Calculated properties

* SiO2 on (110) silicon, interstitial O (charge 0; 2.0 Å into the Si from the interface; nearest its centre are O at 0.0 Å, Si at 1.6 Å and Si at 1.6 Å) in a stack: PBEsol on HSE06 geometries (remark: atoms' shifts narrowly missed their lab check; one small model of the interface) initial-state Si 2p binding energy shift due to the defect, for a single atom 3.2 Å from the defect centre -0.12 eV, initial-state Si 2p binding energy shift due to the defect, for a single atom 3.3 Å from the defect centre -0.15 eV, defect-induced initial-state Si 2p binding-energy shift averaged over 2 atoms 3.7 Å from the defect center (lower-valued of 2 site types at that distance) 0.01 eV, initial-state contribution to the defect-induced Si 2p binding-energy shift ΔE_B of an individual atom 3.7 Å from the defect center (algebraically higher of 2 distinct shifts at that distance) 0.08 eV, initial-state Si 2p binding energy shift due to the defect, for a single atom 3.8 Å from the defect centre 0.03 eV, initial-state Si 2p binding energy shift due to the defect, for a single atom 3.9 Å from the defect centre 0.05 eV
* SiO2 on 4H-SiC(1-100), Si dangling bond (backed by three C) with added H (charge +1; spin moment 1 μB; 0.5 Å into the amorphous SiO2 from the interface; nearest its centre are H at 0.7 Å, Si at 0.7 Å and O at 2.0 Å) in a stack: PBEsol on HSE06 geometries (remark: atoms' shifts narrowly missed their lab check; one small model of the interface; the defect has rebonded away from its first site) initial-state contribution to the defect-induced Si 2p binding-energy shift ΔE_B of an individual atom 3.3 Å from the defect center (algebraically higher of 2 distinct shifts at that distance) 0.55 eV, initial-state C 1s binding energy shift due to the defect, for a single atom 3.4 Å from the defect centre 0.49 eV, initial-state O 1s binding energy shift due to the defect, for a single atom 3.5 Å from the defect centre 0.61 eV, defect-induced initial-state Si 2p binding-energy shift averaged over 2 atoms 3.8 Å from the defect center 0.51 eV
* a-SiO2 between two Mo(110) contacts (1.8 extra O/nm²), C on O's site (1.4 Å outside the electrode's outer plane; nearest its centre are C at 0.0 Å, Si at 1.8 Å and Mo at 2.1 Å) in a stack: PBEsol on r²SCAN geometries (remark: atoms' shifts narrowly missed their lab check; one small model of the interface; the stack has a lower, rebuilt form) initial-state Si 2p binding energy shift due to the defect, for a single atom 1.8 Å from the defect centre -0.37 eV, initial-state ΔBE(Mo 3d) due to the defect (single atom, lower ΔBE of 2 site types 2.1 Å from defect center) -0.08 eV, initial-state contribution to the defect-induced Mo 3d binding-energy shift ΔE_B of an individual atom 2.1 Å from the defect center (algebraically higher of 2 distinct shifts at that distance) 0.15 eV, initial-state Mo 3d binding energy shift due to the defect, for a single atom 2.2 Å from the defect centre -0.30 eV, initial-state ΔBE(O 1s) due to the defect (single atom, lower ΔBE of 2 site types 2.9 Å from defect center) -0.33 eV, initial-state contribution to the defect-induced O 1s binding-energy shift ΔE_B of an individual atom 2.9 Å from the defect center (algebraically higher of 2 distinct shifts at that distance) -0.25 eV
* Si4O5N2 on (001) silicon, interstitial H (charge +1; 1.3 Å into the Si from the interface; nearest its centre are H at 0.0 Å, Si at 1.6 Å and Si at 1.6 Å) in a stack: PBEsol on HSE06 geometries (remark: atoms' shifts narrowly missed their lab check; one small model of the interface) defect-induced initial-state Si 2p binding-energy shift averaged over 2 atoms 1.6 Å from the defect center 0.98 eV, initial-state O 1s binding energy shift due to the defect, for a single atom 2.3 Å from the defect centre 0.69 eV, defect-induced initial-state Si 2p binding-energy shift averaged over 2 atoms 3.1 Å from the defect center 0.39 eV, initial-state O 1s binding energy shift due to the defect, for a single atom 3.2 Å from the defect centre 0.41 eV, initial-state Si 2p binding energy shift due to the defect, for a single atom 3.2 Å from the defect centre 0.46 eV, initial-state ΔBE(Si 2p) due to the defect (single atom, lower ΔBE of 2 site types 3.3 Å from defect center) 0.38 eV
* HfO2/SiO2 on Si(001), O vacancy (charge 0; 2.1 Å into the amorphous SiO2 from the SiO2/HfO2 interface nearest the channel's upper face; nearest its centre are Si at 1.3 Å, Si at 1.3 Å and O at 2.2 Å) in a stack: PBEsol on HSE06 geometries (remark: atoms' shifts narrowly missed their lab check; one small model of the interface) initial-state Si 2p binding energy shift due to the defect, for a single atom 3.7 Å from the defect centre -0.06 eV, defect-induced initial-state O 1s binding-energy shift averaged over 2 atoms 3.8 Å from the defect center 0.00 eV, initial-state Si 2p binding energy shift due to the defect, for a single atom 3.8 Å from the defect centre 0.04 eV